First-principles data

At the HSE06 level, Co on Si's site in 3C-SiC (space group F-43m) (net spin 4 μB at charge -1 and 3 μB at charge -2) (remark: the spin is unsure) shows a mass-weighted displacement ΔQ between the charge states (-1/-2) of 0.47 amu^½ Å and a largest displacement of an atom between the charge states (-1/-2) of 0.04 Å.